{"compound": "(11-20) Be1 Cd1 Se1 Te1 surface", "space_group": "#156", "system": "12.5 Å film", "method": "PBE0@PBE", "E_vac − E_CBM [eV]": 3.35}